DFT results

* SrMg2CrN4 (Pmn21, orthorhombic): PBEsol (remark: doubtful) electron band mass 2.24 m_e
* CoAu3Cu2Sn6 (C2/m, monoclinic): r²SCAN lattice parameter a 13.06 Å, b-axis lattice constant 4.186 Å, c 8.918 Å, mass density 10.15 g/cm3, ⟨dNN⟩ 2.628 Å, β angle of the conventional unit cell 91.26 degrees